Calculated properties

α-cristobalite SiO2(101) with 4.9 single silanols per nm², reaction O-Si(SiCl3)Cl2* + NH3 → O-Si(SiCl3)Cl(NH2)* + HCl (co-reactant's ligand exchange; following O-H* + Si2Cl6 → O-Si(SiCl3)Cl2* + HCl; the grafted Si is bonded to one O of the surface; SiCl3 = trichlorosilyl), 1.63 nm² cell by HSE06-D3(BJ)//r2SCAN+rVV10 (remark: not checked against measurements) → adsorption energy before reaction (negative if bound) -0.91 eV, ΔE<sub>rxn</sub> from the separated reactants to the separated products 0.18 eV, energy of the adsorbed products relative to the separated reactants, before desorption -0.31 eV, desorption energy E<sub>des</sub> (gaseous product) 0.49 eV
H-terminated Si(100)-(2×1) (one H per dimer atom), etch step (*Si)2(*SiH)CF + HF(g) → (*Si)(*SiH)CHF + *SiF (HF breaking the C-Si back bond; C in place of the reacting Si atom), 1.18 nm² cell by rev-vdW-DF2//r2SCAN+rVV10 (remark: not checked against measurements) → reactant adsorption energy (negative if bound) -0.37 eV, ΔE (separated reactants → product) -0.78 eV